crystal & case & method & remark & result \\
\hline
amorphous In-Ga-Zn-O (In:Ga:Zn = 5:1:3) & In atom (with a share of the trapped electrons; neighbours O at 2.09, 2.12 and 2.24 Å; nearest metal In at 2.98 Å; 1.62 Å from the defect) at an O vacancy (charge 0; the missing O was bonded to 2 In, 1 Ga and 1 Zn; nearest metals In at 1.6 Å, In at 2.0 Å, Zn at 2.5 Å, Ga at 2.8 Å and Zn at 3.6 Å) & HSE06 on r2SCAN geometries & such values missed their lab check, which had only other elements; a learned potential made the glass & C_Q (e²qQ/h) of ¹¹⁵In 248 MHz; η$_{Q}$ 0.79 \\
amorphous InGaZnO4 & In atom (bonded to 5 O; to 6 O without the defect; 2.57 Å from the defect) at an O vacancy (charge 0; the missing O was bonded to 3 In and 1 Ga; nearest metals Ga at 1.8 Å, In at 2.0 Å, In at 2.3 Å, In at 2.6 Å and Ga at 3.6 Å) & LAK on r2SCAN geometries & such values missed their lab check, which had only other elements; a learned potential made the glass; it may ionize in a larger cell; the sign means little, as η is near 1 & C_Q (e²qQ/h) of ¹¹⁵In -175 MHz \\
In$_{2}$O$_{3}$ with an amorphous structure & In atom (bonded to 6 O at 2.09 to 2.35 Å) (the higher in coupling of 2 such), pristine, quenched model 1 & HSE06 on r2SCAN geometries & such values missed their lab check, which had only other elements; a learned potential made the glass & C_Q (e²qQ/h) of ¹¹⁵In 253 MHz \\
amorphous In-Ga-Zn oxide (In:Ga:Zn = 3:1:1) & In atom (with a share of the trapped electrons; neighbours O at 2.12, 2.12, 2.32 and 2.50 Å; nearest metal Ga at 2.71 Å; 1.69 Å from the defect) at an O vacancy (charge 0; the missing O was bonded to 3 In and 1 Ga; nearest metals In at 1.7 Å, Ga at 1.7 Å, In at 2.6 Å, In at 2.8 Å and In at 3.5 Å) & DFT (r2SCAN) & such values missed their lab check, which had only other elements; a learned potential made the glass; the sign means little, as η is near 1 & C_Q (e²qQ/h) of ¹¹⁵In 262 MHz; η$_{Q}$ 0.86 \\
amorphous In-Ga-O with In:Ga = 1:1 & In atom (bonded to 5 O; 3.63 Å from the defect) at an O vacancy holding two H (charge 0; as two H on metals; the missing O was bonded to 1 In and 2 Ga; nearest metals Ga at 1.9 Å, Ga at 2.0 Å, In at 2.2 Å, In at 3.5 Å and Ga at 3.7 Å) & DFT (r2SCAN) & such values missed their lab check, which had only other elements; a learned potential made the glass & C_Q (e²qQ/h) of ¹¹⁵In -184 MHz; η$_{Q}$ 0.34 \\
amorphous In-Zn-O with In:Zn = 5:1 & In atom (with a share of the trapped electrons; neighbours O at 2.09, 2.24, 2.30, 2.35 and 2.61 Å; nearest metal In at 2.83 Å; 2.66 Å from the defect) at interstitial H (charge -1; as a hydroxyl; nearest metals In at 2.4 Å, In at 2.7 Å, In at 2.7 Å, In at 2.7 Å and In at 2.8 Å) & HSE06 on r2SCAN geometries & such values missed their lab check, which had only other elements; a learned potential made the glass; it may ionize in a larger cell; metals trap two of the electrons, and in HSE06 such forms are almost never as stable as charge +1 & C_Q (e²qQ/h) of ¹¹⁵In -337 MHz; η$_{Q}$ 0.61 \\
amorphous In-Ga-Zn oxide (In:Ga:Zn = 1:1:2) & In atom (bonded to 5 O; to 6 O without the defect; 3.01 Å from the defect) at interstitial H (charge +1; as a hydroxyl; nearest metals Ga at 2.4 Å, Zn at 2.6 Å, Zn at 2.8 Å, Ga at 2.8 Å and In at 3.0 Å) & HSE06 on r2SCAN geometries & such values missed their lab check, which had only other elements; a learned potential made the glass & C_Q (e²qQ/h) of ¹¹⁵In 333 MHz \\
amorphous In-Ga-Zn-O (In:Ga:Zn = 10:1:1) & In atom (bonded to 6 O; 3.07 Å from the defect) at interstitial H (charge -1; as a hydroxyl; nearest metals Ga at 2.4 Å, In at 2.8 Å, In at 3.0 Å, In at 3.1 Å and In at 3.1 Å) & LAK on r2SCAN geometries & such values missed their lab check, which had only other elements; a learned potential made the glass; metals trap two of the electrons, and in HSE06 such forms are almost never as stable as charge +1; includes a lasting rearrangement of the glass & C_Q (e²qQ/h) of ¹¹⁵In 125 MHz \\
amorphous In-Ga-Zn-O (In:Ga:Zn = 3:1:2) & In atom (bonded to 5 O; 3.91 Å from the defect) at interstitial H (charge +1; as a hydroxyl; nearest metals Zn at 2.5 Å, In at 2.5 Å, Zn at 2.7 Å, In at 2.8 Å and Ga at 3.5 Å) & HSE06 on r2SCAN geometries & such values missed their lab check, which had only other elements; a learned potential made the glass; includes a lasting rearrangement of the glass & C_Q (e²qQ/h) of ¹¹⁵In 175 MHz \\
amorphous In-Ga-Zn-O (In:Ga:Zn = 4:1:1) & In atom (bonded to 5 O; 3.45 Å from the defect) at an O vacancy holding one H (charge -1; as H on metal; the missing O was bonded to 4 In; nearest metals In at 1.8 Å, In at 2.0 Å, In at 2.6 Å, In at 2.8 Å and In at 3.4 Å) & HSE06 on r2SCAN geometries & such values missed their lab check, which had only other elements; a learned potential made the glass; it may ionize in a larger cell; metals trap two of the electrons, and in HSE06 such forms are almost never as stable as charge +1 & C_Q (e²qQ/h) of ¹¹⁵In 300 MHz \\
amorphous In-Ga-Zn oxide (In:Ga:Zn = 5:1:6) & In atom (bonded to 4 O and 1 H; to 5 O without the defect; 1.89 Å from the defect) at an O vacancy holding one H (charge +1; as H on metal; the missing O was bonded to 1 In, 1 Ga and 1 Zn; nearest metals Ga at 1.8 Å, In at 2.0 Å, Zn at 2.8 Å, In at 3.4 Å and Zn at 3.7 Å) & LAK on r2SCAN geometries & such values missed their lab check, which had only other elements; a learned potential made the glass & C_Q (e²qQ/h) of ¹¹⁵In -245 MHz \\
amorphous In-Zn-O with In:Zn = 1:3 & In atom (bonded to 6 O; 3.97 Å from the defect) at an O vacancy holding two H (charge +2; as one H on metal and a hydroxyl; the missing O was bonded to 1 In and 3 Zn; nearest metals Zn at 2.0 Å, Zn at 2.3 Å, Zn at 2.4 Å, In at 2.4 Å and Zn at 3.2 Å) & LAK on r2SCAN geometries & such values missed their lab check, which had only other elements; a learned potential made the glass & C_Q (e²qQ/h) of ¹¹⁵In -98 MHz \\
amorphous In-Ga-O with In:Ga = 2:1 & In atom (bonded to 6 O; 3.49 Å from the defect) at interstitial H (charge +1; as a hydroxyl; nearest metals Ga at 2.5 Å, Ga at 2.6 Å, Ga at 2.6 Å, In at 2.8 Å and In at 2.9 Å) & DFT (r2SCAN) & such values missed their lab check, which had only other elements; a learned potential made the glass & C_Q (e²qQ/h) of ¹¹⁵In -156 MHz; η$_{Q}$ 0.54 \\
amorphous In-Zn oxide (In:Zn = 1:1) & In atom (bonded to 6 O at 2.14 to 2.28 Å), defect-free, quenched sample 4 & HSE06 on r2SCAN geometries & such values missed their lab check, which had only other elements; a learned potential made the glass & C_Q (e²qQ/h) of ¹¹⁵In 135 MHz \\
amorphous In-Ga-O with In:Ga = 3:1 & In atom (bonded to 5 O; to 6 O without the defect; 3.58 Å from the defect) at interstitial H (charge +1; as a hydroxyl; nearest metals In at 2.5 Å, In at 2.6 Å, In at 2.8 Å, In at 2.9 Å and In at 2.9 Å) & LAK on r2SCAN geometries & such values missed their lab check, which had only other elements; a learned potential made the glass & C_Q (e²qQ/h) of ¹¹⁵In -153 MHz \\
amorphous In-Zn-O with In:Zn = 2:1 & In atom (bonded to 5 O at 2.06 to 2.23 Å), pristine, quenched model 2 & r2SCAN with semicore states & such values missed their lab check, which had only other elements; a learned potential made the glass & C_Q (e²qQ/h) of ¹¹⁵In 265 MHz \\
amorphous In-Ga-Zn-O (In:Ga:Zn = 2:2:1) & In atom (bonded to 5 O at 2.10 to 2.15 Å), pristine, quenched model 4 & LAK on r2SCAN geometries & such values missed their lab check, which had only other elements; a learned potential made the glass & C_Q (e²qQ/h) of ¹¹⁵In 233 MHz \\
amorphous In-Ga-Zn-O (In:Ga:Zn = 2:1:2) & In atom (bonded to 6 O; 3.63 Å from the defect) at interstitial H (charge -1; as H on metal; nearest metals Ga at 1.6 Å, Ga at 2.1 Å, Zn at 2.9 Å, Ga at 3.2 Å and Ga at 3.2 Å) & LAK on r2SCAN geometries & such values missed their lab check, which had only other elements; a learned potential made the glass; usually not the lowest form at this charge & C_Q (e²qQ/h) of ¹¹⁵In -109 MHz \\
amorphous In-Ga-Zn oxide (In:Ga:Zn = 4:2:3) & In atom (bonded to 5 O at 2.08 to 2.25 Å), defect-free, quenched sample 5 & r2SCAN with semicore states & such values missed their lab check, which had only other elements; a learned potential made the glass & C_Q (e²qQ/h) of ¹¹⁵In 370 MHz \\
amorphous In-Ga-Zn-O (In:Ga:Zn = 2:1:1) & In atom (bonded to 6 O; 3.62 Å from the defect) at an O vacancy holding one H (charge -1; as H on metal; the missing O was bonded to 2 In and 2 Zn; nearest metals Zn at 1.5 Å, In at 2.1 Å, In at 2.2 Å, Zn at 2.4 Å and In at 3.4 Å) & DFT (r2SCAN) & such values missed their lab check, which had only other elements; a learned potential made the glass; it may ionize in a larger cell; metals trap two of the electrons, and in HSE06 such forms are almost never as stable as charge +1 & C_Q (e²qQ/h) of ¹¹⁵In 209 MHz; η$_{Q}$ 0.86 \\
amorphous In-Ga-Zn-O (In:Ga:Zn = 2:3:1) & In atom (bonded to 6 O; 3.54 Å from the defect) at an O vacancy (charge 0; the missing O was bonded to 2 In, 1 Ga and 1 Zn; nearest metals Ga at 1.6 Å, In at 1.7 Å, Zn at 2.1 Å, In at 2.5 Å and In at 3.5 Å) & HSE06 on r2SCAN geometries & such values missed their lab check, which had only other elements; a learned potential made the glass & C_Q (e²qQ/h) of ¹¹⁵In 81 MHz \\